Calculated properties

According to RPBE//r2SCAN+rVV10, the reaction N-HfCl3* + N2H4 → N-HfCl2(NHNH2)* + HCl (co-reactant's ligand exchange; following N-H* + HfCl4 → N-HfCl3* + HCl; the grafted Hf is bonded to one N and three NH2 of the surface) on β-Si₃N₄(0001) with mixed NH₂ (6.0 per nm²) and NH (6.0 per nm²) termination (1.50 nm² cell) (remark: r2SCAN+rVV10 missed its lab check on barriers; a higher saddle may lie on the way) has an Ea, largest rise from a local minimum to a saddle point of 1.47 eV. According to HSE06-D3(BJ)//r2SCAN+rVV10 with a CCSD(T) cluster correction, the etch step (*O)3Si(OH) + HF(g) + HF(g) → (*O)2SiF(OH) + *OH + HF(g) (HF breaking the Si-O back bond, with a second HF as the proton's relay) on (101̄0) α-quartz SiO₂ bearing 7.6 vicinal OH groups per nm² (1.31 nm² cell) (remark: r2SCAN+rVV10 missed its lab check on barriers) has an E(TS) − E(adsorbed reactants) of 2.12 eV, a ΔETS vs. isolated reactants of 1.07 eV and an Ea,rev (from an intermediate) of 0.42 eV. At the RPBE//r2SCAN+rVV10 level, the reaction Si3H8(g) → SiH(SiH3)2* + H* (dissociative adsorption; SiH(SiH3)2 goes to the Si adatom and H to the Si rest atom) at an adatom and the nearest rest atom (bare Si and bare Si) on clean Si(111) (2×2) reconstructed with adatoms (1.54 nm² cell) (remark: r2SCAN+rVV10 missed its lab check on barriers) shows an E(TS) − E(adsorbed reactants) of 0.67 eV, a ΔETS (vs. separated reactants) of 0.90 eV, an Ea,rev of 2.31 eV and an overall reaction barrier, taken as the largest uphill energy difference from any earlier to any later state of 0.90 eV.